| crystal | symmetry | functional | lowest q = 0 optical phonon frequency ν_opt (minus sign if imaginary) [cm-1] |
|---|---|---|---|
| ordered Mg0.5Zn0.5O | R-3m | DFT (PBE) | 153.8 |